First-principles data

1. ZnHgTe2 [No. 160]: PBE0 theoretical bandgap 1.54 eV
2. hexagonal close-packed palladium: PBE mass density 11.49 g/cm³, mean NN distance 2.766 angstrom, a 2.766 angstrom, cell length c 4.641 angstrom, ⟨d⟩ from the Pd site to its 12 NNs 2.791 angstrom; vs observed: Pd (Fm-3m): density 12 g/cm³ (near STP)
3. Sn2CO6 [No. 21]: PBE+D3(BJ) theoretical smallest direct gap 1.635 eV
4. Ge2SbScTe5 [P3m1], +2.4% biaxial strain in the (0001) plane: PBE0 theoretical bandgap 1.17 eV
5. Ru2IrCuAl4 [Pmmm], +2.25% biaxial strain in the (100) plane: SevenNet-l3i5 (machine-learned potential) average volume per atom 13.7 A^3/atom
6. BaMg2P2 [P-3m1], +2.4% biaxial strain in the (10-10) plane: HSE06@PBE theoretical smallest direct gap 2.294 eV
7. Al2TiLa3O9 [No. 123]: MACE-MPA-0 (machine-learned potential) Hill shear modulus 109.9 GPa, Young's modulus E in the Hill approximation 278.4 GPa, elastic stiffness coefficient c11 338.0 GPa, elastic stiffness coefficient c12 132.2 GPa, elastic stiffness coefficient c13 136.8 GPa, elastic stiffness coefficient c33 306.2 GPa
8. WGeSiO6 [No. 3], +3% uniaxial strain along [001], other dimensions held: PBE mean NN distance 1.713 angstrom, d_min(Si–first shell) 1.644 angstrom, distance from silicon to the furthest atom in its first coordination sphere 1.648 angstrom